Simulation summary

We ran r2SCAN on FrInS2 [C2/c, no. 15] and found that its ⟨d_NN⟩ (In site, 4-fold coordination) is 2.483 Å.
We ran HSE06 on HgIn2Se2Te2 [C2, no. 5] and found that its ⟨d_NN⟩ (In site, 4-fold coordination) is 2.709 Å.
We ran r2SCAN on InAl4Sb5 [Cm, no. 8] and found that its ⟨d_NN⟩ (In site, 4-fold coordination) is 2.814 Å.
We ran r2SCAN on In2PAs [C2/m] and found that its ⟨d_NN⟩ (In site, 4-fold coordination) is 2.674 Å.